First-principles data

Sr2Sb in I4/mmm, No. 139, (100) surface, 7.4-Å-thick slab / PET-MAD-S 1.6 (machine-learned potential) / surface energy σ: 0.55 J/m²
ZnHg2CdS4 in I-42m, No. 121, (100) surface, 11.5-Å-thick slab / r²SCAN / surface energy σ: 0.69 J/m²
Zn2CdMgTe4 in P3m1, No. 156, (11-20) surface, 11.0-Å-thick slab / PBEsol / surface energy σ: 0.25 J/m²
W4Ni9 in R-3m, (10-11) surface, 7.9 Å film / r²SCAN+rVV10 (remark: doubtful: it includes the strain energy of another functional's geometry) / surface energy σ: 3.17 J/m²
NpIrSn in P-62m, (10-10) surface, 12.6 Å film / PBEsol / surface energy σ: 1.52 J/m²
Ag2S in P2_12_12_1, No. 19, (001) surface, 10.6-Å-thick slab / PBEsol / surface energy σ: 0.45 J/m²
AlB2-type GdB2, (11-20) surface, 8.2-Å-thick slab / PET-OMat-S (machine-learned potential) / surface energy σ: 1.49 J/m²
AuIrTi4 in P4/mmm, No. 123, (110) surface, 4.3-Å-thick slab / HSEsol (remark: doubtful: it includes the strain energy of another functional's geometry) / surface energy σ: 2.33 J/m²